DFT results

When an In atom (bonded to 5 O; 2.78 Å from the defect) at interstitial H (charge +1; as a hydroxyl; nearest metals Zn at 2.4 Å, Zn at 2.5 Å, In at 2.6 Å, In at 2.8 Å and Ga at 3.3 Å) in non-crystalline InGaZnO₄ formed by cooling at 3 kelvin per picosecond is calculated with LAK on r2SCAN geometries (remark: such values missed their lab check, which had only other elements; a learned potential made the glass), the ¹¹⁵In quadrupole coupling C_Q (eQV_zz/h) is 310 MHz.